Computed values

## solid Zr(C13H14)Br2 (C13H14 has SMILES CC(C)(c1ccc[cH-]1)c1ccc[cH-]1), molecular crystal, space group P21/m, 2 formula units per primitive cell
r²SCAN-D4//rev-vdW-DF2 results
remark: the same calculation in rev-vdW-DF2 missed its lab check on differences between like compounds
static sublimation energy (no vibrations): 107.0 kJ/mol
sublimation enthalpy at 298 K: 103.0 kJ/mol
D4 dispersion part of the static sublimation energy: 58.7 kJ/mol

## solid Nb(acac)(OMe)4, molecular crystal, space group Pbca, 8 formula units per primitive cell, hypothetical packing copied from the Ta analogue
rev-vdW-DF2 results
remark: this method missed its lab check on differences between like compounds; this functional's sublimation energies depend on the pseudopotentials
static sublimation energy (no vibrations): 124.7 kJ/mol
sublimation enthalpy at 298 K (estimated as the static energy minus 2RT): 119.7 kJ/mol
energy to separate the crystal into unrelaxed molecules: 130.9 kJ/mol
energy change of a free molecule on relaxing from its shape in the crystal: -6.2 kJ/mol

## sublimation Ga2(hmds)2(C7H17N2)2H2(s) → Ga2(hmds)2(C7H17N2)2H2(g) (C7H17N2 has SMILES CN(C)CC(C)(C)C[NH-]), molecular crystal, space group P21/c, 2 formula units per primitive cell
r²SCAN-D4//rev-vdW-DF2 results
remark: the same calculation in rev-vdW-DF2 missed its lab check on differences between like compounds
static sublimation energy (no vibrations): 159.3 kJ/mol
sublimation enthalpy at 298 K (estimated as the static energy minus 2RT): 154.4 kJ/mol
D4 dispersion part of the static sublimation energy: 119.9 kJ/mol

## sublimation Mn2(C4H14NSi2)4(s) → Mn2(C4H14NSi2)4(g) (C4H14NSi2 has SMILES C[SiH](C)[N-][SiH](C)C), molecular crystal, space group P-1, 1 formula unit per primitive cell
r²SCAN+rVV10//rev-vdW-DF2 results
remark: the same calculation in rev-vdW-DF2 missed its lab check on differences between like compounds; the crystal's bond lengths may be wrong, to judge by measurements
static sublimation energy (no vibrations): 169.1 kJ/mol
sublimation enthalpy at 298 K (estimated as the static energy minus 2RT): 164.1 kJ/mol

## the sublimation SnCl2(s) → SnCl2(g), chain structure, space group Pnma, 4 formula units per primitive cell
rev-vdW-DF2 results
remark: this method missed its lab check on differences between like compounds; this functional's sublimation energies depend on the pseudopotentials
static sublimation energy (no vibrations): 136.9 kJ/mol
sublimation enthalpy at 298 K: 132.3 kJ/mol

## solid Hf(C4H9Se)2(C5H5)2 (C4H9Se has SMILES CC(C)(C)[Se-]), molecular crystal, space group P41212, 4 formula units per primitive cell, hypothetical packing copied from the Zr analogue
rev-vdW-DF2 results
remark: this method missed its lab check on differences between like compounds; this functional's sublimation energies depend on the pseudopotentials
static sublimation energy (no vibrations): 141.6 kJ/mol
sublimation enthalpy at 298 K: 136.0 kJ/mol
energy to separate the crystal into unrelaxed molecules: 152.7 kJ/mol
energy change of a free molecule on relaxing from its shape in the crystal: -11.1 kJ/mol

## Re(C₅H₅)(CO)₃ crystal, molecular crystal, space group P21/c, 4 formula units per primitive cell, hypothetical packing copied from the Mn analogue
rev-vdW-DF2 results
remark: this method missed its lab check on differences between like compounds; this functional's sublimation energies depend on the pseudopotentials
static sublimation energy (no vibrations): 90.7 kJ/mol
sublimation enthalpy at 298 K: 84.2 kJ/mol
energy to separate the crystal into unrelaxed molecules: 91.2 kJ/mol
energy change of a free molecule on relaxing from its shape in the crystal: -0.6 kJ/mol

## solid Al(C9H19N2)2Cl (C9H19N2 has SMILES CCC(=NC(C)C)[N-]C(C)C), molecular crystal, space group C2/c, 2 formula units per primitive cell
r²SCAN-D4//rev-vdW-DF2 results
remark: the same calculation in rev-vdW-DF2 missed its lab check on differences between like compounds
static sublimation energy (no vibrations): 119.0 kJ/mol
sublimation enthalpy at 298 K (estimated as the static energy minus 2RT): 114.0 kJ/mol
D4 dispersion part of the static sublimation energy: 80.1 kJ/mol

## solid W(dmamp)2(NtBu)2, molecular crystal, space group P-1, 2 formula units per primitive cell
rev-vdW-DF2 results
remark: this method missed its lab check on differences between like compounds; this functional's sublimation energies depend on the pseudopotentials
static sublimation energy (no vibrations): 132.0 kJ/mol
sublimation enthalpy at 298 K: 128.2 kJ/mol
energy to separate the crystal into unrelaxed molecules: 144.8 kJ/mol
energy change of a free molecule on relaxing from its shape in the crystal: -12.8 kJ/mol

## solid Ga(C5H11N)Cl3 (C5H11N has SMILES C1CCNCC1), molecular crystal, space group P-1, 2 formula units per primitive cell
rev-vdW-DF2 results
remark: this method missed its lab check on differences between like compounds; this functional's sublimation energies depend on the pseudopotentials
static sublimation energy (no vibrations): 116.0 kJ/mol
sublimation enthalpy at 298 K: 111.6 kJ/mol
energy to separate the crystal into unrelaxed molecules: 123.1 kJ/mol
energy change of a free molecule on relaxing from its shape in the crystal: -7.2 kJ/mol

## solid C2H8ClNOSi (SMILES C[N+]1(C)O[SiH2-]1Cl), molecular crystal, space group P-1, 2 formula units per primitive cell
PBE0-D4//rev-vdW-DF2 results
remark: the same calculation in rev-vdW-DF2 missed its lab check on differences between like compounds; the molecule's bonding changes as it leaves the crystal
static sublimation energy (no vibrations): 62.4 kJ/mol
sublimation enthalpy at 298 K: 56.8 kJ/mol
D4 dispersion part of the static sublimation energy: 56.1 kJ/mol

## solid Zr(C16H34N2O2)2 (C16H34N2O2 has SMILES CN(CCN(C)CC([O-])C(C)(C)C)CC([O-])C(C)(C)C), molecular crystal, space group P-1, 2 formula units per primitive cell, an ordered model of a disordered crystal
r²SCAN-D4//rev-vdW-DF2 results
remark: the same calculation in rev-vdW-DF2 missed its lab check on differences between like compounds
static sublimation energy (no vibrations): 139.2 kJ/mol
sublimation enthalpy at 298 K (estimated as the static energy minus 2RT): 134.3 kJ/mol
D4 dispersion part of the static sublimation energy: 105.0 kJ/mol

## solid Sn(C5H10NS2)2(tBu)2 (C5H10NS2 has SMILES CC(C)N(C)C(=S)[S-]), molecular crystal, space group P2/c, 2 formula units per primitive cell
r²SCAN+rVV10//rev-vdW-DF2 results
remark: the same calculation in rev-vdW-DF2 missed its lab check on differences between like compounds
static sublimation energy (no vibrations): 174.5 kJ/mol
sublimation enthalpy at 298 K (estimated as the static energy minus 2RT): 169.6 kJ/mol

## solid Sn(tBu)2(C5H4NSe)2 (C5H4NSe has SMILES [Se-]c1ccccn1), molecular crystal, space group C2, 1 formula unit per primitive cell
r²SCAN+rVV10//rev-vdW-DF2 results
remark: the same calculation in rev-vdW-DF2 missed its lab check on differences between like compounds
static sublimation energy (no vibrations): 149.9 kJ/mol
sublimation enthalpy at 298 K: 146.7 kJ/mol

## solid Zn(C12H27N2Si)(Et) (C12H27N2Si has SMILES CC(C)(C)[N-][Si](C)(C)CN1CCCCC1), molecular crystal, space group P-1, 2 formula units per primitive cell
r²SCAN-D4//rev-vdW-DF2 results
remark: the same calculation in rev-vdW-DF2 missed its lab check on differences between like compounds
static sublimation energy (no vibrations): 107.8 kJ/mol
sublimation enthalpy at 298 K (estimated as the static energy minus 2RT): 102.8 kJ/mol
D4 dispersion part of the static sublimation energy: 72.6 kJ/mol

## solid C16H41N3Si3 (SMILES CC(C)N=C(N(C(C)C)[Si](C)(C)C)N([Si](C)(C)C)[Si](C)(C)C), molecular crystal, space group P-1, 2 formula units per primitive cell
r²SCAN-D4//rev-vdW-DF2 results
remark: the same calculation in rev-vdW-DF2 missed its lab check on differences between like compounds
static sublimation energy (no vibrations): 99.0 kJ/mol
sublimation enthalpy at 298 K (estimated as the static energy minus 2RT): 94.0 kJ/mol
D4 dispersion part of the static sublimation energy: 76.5 kJ/mol